Calculated properties

When P at the (10-12)[1-210] symmetric tilt grain boundary in hcp Ru (one solute atom per 0.69 nm²) is calculated with RPBE (remark: the same calculation in r2SCAN missed its lab check), the segregation energy from a substitutional site in bulk Ru (negative if bound) (most stable site) is -1.41 eV.